Calculated properties

r2SCAN predicts that a Cr-on-Si substitution in β-Si<sub>3</sub>N<sub>4</sub> (spin-polarized, total moment 3 μB at charge state -1 and 4 μB at charge state -2) has a mass-weighted displacement ΔQ between the charge states (-1/-2) of 1.21 amu^½ Å and a largest displacement of an atom between the charge states (-1/-2) of 0.13 Å.
rev-vdW-DF2//r2SCAN+rVV10 predicts that the reaction O-H* + SiMe2(NMe2)2 → O-SiMe2(NMe2)* + HNMe2 (first ligand exchange) on amorphous SiO<sub>2</sub> with 4.1 OH/nm² (1.45 nm² supercell) (remark: not checked against measurements; one patch of a glass that a learned potential made) has an adsorption energy before reaction (negative if bound) of -1.23 eV and a reaction energy (from the separated reactants to the separated products, at the best site found) of -1.40 eV.
r2SCAN+rVV10 gives a Cl atom (in Cl3Ga; bonded to Ga; one of 2 alike) of reacted GaCl3 (inserted into a surface Si-Si bond) on hydrogen-passivated Si(100)-2×1 surface with a single H on every dimer atom (coverage = 0.85/nm2) (remark: other products may be lower) a bond length Cl-Ga of 2.15 Å and a height above the adsorbate-free surface's top heavy atom of 3.4 Å.
r2SCAN+rVV10 predicts that a surface Ru atom (bonded to H and 9 Ru, and to 2 C of the adsorbate; 0.1 Å above the adsorbate-free surface's top heavy atom) beside intact adsorbed acetylacetone (enol) on bare Ru(0001) (coverage 0.99 per nm²) has a bond length Ru-H of 1.84 Å, a shortest bond length Ru-Ru of 2.63 Å, a longest bond length Ru-Ru of 2.79 Å, a shortest bond length Ru-C (to the adsorbate) of 2.46 Å and a longest bond length Ru-C (to the adsorbate) of 2.51 Å.
RPBE//rev-vdW-DF2 predicts that AlH<sub>3</sub>(N(CH<sub>3</sub>)<sub>3</sub>) on the Al/Ir termination of IrAl(110) (remark: the same calculation in rev-vdW-DF2 missed its lab check) has an adsorption energy (negative if bound) of -2.75 eV and a formation energy (against Al(s), CH4(g), NH3(g) and H2(g)) of 0.62 eV.
r2SCAN predicts that polar orthorhombic (Pca21) ZrO2 with Sr on 3.12% of the cation sites and compensating vacancies on 1.56% of the O sites ((111) film at -3% biaxial strain, one quasi-random Zr31SrO63 cell, single domain, axis 1 the long one and 3 along the polarization as counted from fluorite) (remark: not checked against measurements) has an elastic constant C44 of 85 GPa, an elastic constant C55 of 84 GPa and an elastic constant C66 of 117 GPa.
B2GP-PLYP-D3(BJ)//ωB97X-D3(BJ) gives the gas-phase reaction e + Hf(O)H<sub>2</sub> → Hf(O)H + H⁺ + 2e (remark: not checked against measurements) a thermochemical threshold energy at 0 K of 16.49 eV.
r2SCAN + Boltzmann transport predicts that Pmmn Cu3Al(100) under a thin melt-quenched SiO2 layer (layer of 39 atoms per nm², mean of 2 samples, 92 Å² surface cell, with the a axis shorter than b) (remark: this method missed its lab check on pure metals; a learned potential made the layer) has a diffuseness 1 - p of electron scattering (share of drift momentum lost, 0 if specular) of 0.521, an added resistivity times thickness per surface of a thick film (averaged over current directions) of 8.71 μΩ cm nm, an added resistivity times thickness per surface of a thick film (current along [001]) of 8.17 μΩ cm nm and an added resistivity times thickness per surface of a thick film (current along [010]) of 9.25 μΩ cm nm.
transition-state theory on r2SCAN+rVV10 (no better than guessing on published processes) gives the initial uptake of pentakis(dimethylamido)tantalum after the inhibitor acetic acid (100 Pa; a layer with a one-molecule gap in each cell wherever it stays) on bare ruthenium(0001) versus amorphous SiO<sub>2</sub>, OH coverage 4.1 nm⁻² (p<sub>precursor</sub> = 10 Pa) (remark: this method missed its lab check on sticking probabilities; first steps on ideal surfaces, not a film's selectivity; one patch of a glass that a learned potential made; the slab has a lower form; this approach missed its lab check on selectivity; uptake on Ru(0001) is rough; uptake on SiO2 is rough) a log10 of the uptake rate on Ru(0001) over that on SiO2 (150 °C) of -19.8 and a log10 of the uptake rate on Ru(0001) over that on SiO2 (250 °C) of -16.4.
BEEF-vdW on rescaled rev-vdW-DF2 geometries predicts that one Ga atom replacing one Al atom 2.8 Å under the Al-terminated (100) face of RuAl (remark: the same calculation in rev-vdW-DF2 missed its lab check on pure metals) has a substitution energy (Ga taken from gaseous GaH3 minus 3/2 H2, Al returned to solid Al) of -0.59 eV and a segregation energy (from the like site 5.8 Å deep, negative if this site is favored) of 0.00 eV.
HISS predicts that an O vacancy with 2 N in place of 2 O beside it near the interface of amorphous Al2O3 on amorphous InGa3Zn2O8 (0.3 Å into the amorphous InGa3Zn2O8 from interface 1) (remark: one site in one model; a metastable level in HSE06; the same calculation in HSE06 missed its lab check) has a transition level above valence band of amorphous InGa3Zn2O8 (+1/0) of 2.57 eV.
PBEsol on HSE06 geometries predicts that interstitial B in 4H-SiC (P63mc) (4H polytype, charge 0, spin 1/2, about Cs symmetry, nucleus: Si with 3 C at 1.86 to 1.87 Å and 1 B at 1.87 Å, 2.88 Å from the atom with the most spin) (remark: this charge is never the stable one) has a net spin on the atom (in its Voronoi cell) of 0.060 electrons.
PBE0-D3(BJ) on r2SCAN+rVV10 geometries predicts that one Kr atom in amorphous phase of HfO<sub>2</sub> (one amorphous cell, at its Hf6O6 ring bottleneck, nearest atom 0.78 Å from the center in the gas-free matrix, minimum penetrant–matrix distance Kr–O 2.44 Å) (remark: not checked against measurements; a learned potential made the glass; bonds of the glass change; a lower path may be missing) has a barrier to permeation (highest point of the easiest path through the glass, relative to the free gas) of 6.23 eV and a barrier to diffusion (highest point of the easiest path through the glass, relative to the lowest site) of 3.91 eV.
r2SCAN gives carbon at the Σ5 (310)[001] symmetric tilt grain boundary in fcc iridium (solute concentration at the boundary of 1 atom/0.94 nm²) (remark: only its sign was checked against measurements) a Rice-Wang change in the work of separation per solute atom (negative if embrittling) (solute at its most stable site on either fracture surface) of -0.98 eV and a change in the work of separation per area (solute at its most stable site on either fracture surface) of -0.17 J/m².
r2SCAN+rVV10 predicts that Hf<sub>0.5</sub>Zr<sub>0.5</sub>O<sub>2</sub> (polar orthorhombic Pca2₁) doped with Y on 12.5% of the cation sublattice and charge-balanced by vacancies on 3.12% of O sites ((111) layer biaxially strained by +2%, one Hf<sub>14</sub>Zr<sub>14</sub>Y<sub>4</sub>O<sub>62</sub> quasirandom cell, no configurational averaging) (remark: not checked against measurements; the polar phase is strongly distorted) has a lattice constant a of 5.278 Å, a lattice constant b of 5.124 Å and a lattice constant c of 5.151 Å.
LDA predicts that TiO<sub>2</sub> in the rutile structure with Bi on 2 of the Ti sites and 1 O site left vacant in 12 formula units (lowest-energy configuration found, relaxed to zero stress, space group P1, ideal rutile axes with a ≤ b, single domain at 0 K and constant strain) (remark: the same calculation in r2SCAN+rVV10 missed its lab check; the rutile cell is partly reconstructed; the rutile cell can't hold a distortion that may lower it; functionals disagree on whether it's polar; the cell is polar, so this may be a frozen ferroelectric's response; undoped rutile TiO2 comes out much too soft) has a lowest principal static permittivity of 44.7, a middle principal static permittivity of 50.7 and a highest principal static permittivity of 55.4.
transition-state theory on r2SCAN+rVV10 gives MoCl5 adsorbed on a full inhibitor layer of ethanethiol (bound by EtSH → C2H5S* + ½ H2; 5.9 per nm²) on clean (110) surface of molybdenum (surface cell area 1.54 nm²) (remark: not checked against measurements; each molecule is taken to wait as the bound ion; the adsorbed precursor is ionized, so this holds only at about one per cell; with estimated vibrations) a Arrhenius activation energy of molecular desorption (400 °C) of 2.45 eV, a log10 of the prefactor of molecular desorption in s⁻¹ (400 °C) of 16.8, a log10 of the rate constant of molecular desorption in s⁻¹ (250 °C) of -6.8, a log10 of the rate constant of molecular desorption in s⁻¹ (400 °C) of -1.5 and a log10 of the rate constant of molecular desorption in s⁻¹ (550 °C) of 1.8.
B2GP-PLYP-D3(BJ)//ωB97X-D3(BJ) predicts that dissociative electron ionisation of an isolated SiF<sub>3</sub>(OH) molecule into SiF<sub>3</sub>⁺, neutral OH and 2 outgoing electrons (remark: not checked against measurements) has a thermochemical threshold energy at 0 K of 14.99 eV.
HSE06 ΔSCF on r2SCAN+rVV10 geometries predicts that an N atom (in C11H24N3Zr; bonded to 2 C and Zr, and to Ga of the surface) of reacted ZrCp(NMe2)3 (turned into C11H24N3Zr (with H from the slab, on Ga and O)) on amorphous InGaZnO<sub>4</sub> with 6.9 OH groups/nm² (coverage = 0.86/nm2) (remark: its lab check passed, but had no case like this; one small patch, and a learned potential made the glass; the surface is metastable, as it has a lower form; other products may be lower) has a core-level N 1s binding energy (from the vacuum level of the adsorbate-free surface, calibrated to one measured line) of 403.82 eV.
r2SCAN gives wurtzite GaN with 16.7% Zn and 16.7% Si on the cation sublattice ((0001) layer biaxially strained by +2%, one Ga<sub>32</sub>Zn<sub>8</sub>Si<sub>8</sub>N<sub>48</sub> quasirandom cell, no configurational averaging) (remark: the same calculation in r2SCAN+rVV10 missed its lab check) an optical permittivity perpendicular to c of 5.44 and an optical permittivity along c of 5.48.
B2GP-PLYP-D3(BJ)//ωB97X-D3(BJ) gives the gas-phase dissociative ionization e⁻ + Ni(CO)3(PMe3) → Ni(CO)3 + PMe3⁺ + 2 e⁻ (remark: not checked against measurements) a thermochemical threshold energy at 0 K of 9.71 eV.
scalar-relativistic CCSD(T) gives an isolated pair of neutral B and Pt atoms (lowest electronic state found, head-on collision, by centre-of-mass energy) (remark: not checked against measurements) a distance of closest approach (at 300 eV) of 0.626 Å, a distance of closest approach (at 1000 eV) of 0.4234 Å and a distance of closest approach (at 3000 eV) of 0.2774 Å.
r2SCAN+rVV10 gives a regular Ge-Ge bond site in the near-interface region of Ge(001) with a nitrided GeO<sub>2</sub> dielectric (1.1 Å into the Ge from interface 2, total charge 0, reaction: among the atoms of Ge-Ge + HF, a step that breaks Ge-Ge and F-H and forms Ge-H, Ge-H and Ge-F) (remark: one path at one site in one model; not checked against measurements) an energy of the initial state relative to the neutral site alone and HF in the gas of -0.20 eV and an energy of the final state relative to the neutral site alone and HF in the gas of 0.36 eV.
ωB97X-D3(BJ) predicts that the gas-phase reaction WF6 + Si(OH)(NH2)3 → W(OSi(NH2)3)F5 + HF (second reactant: a molecular model of a silanol on nitride; surface modeled: silicon nitride) has an activation entropy at 298 K and 1 bar (from separated reactants, singlet path) of -167.3 J/(mol K) and a zero-point contribution to the activation enthalpy (from separated reactants, singlet path) of -3.1 kJ/mol.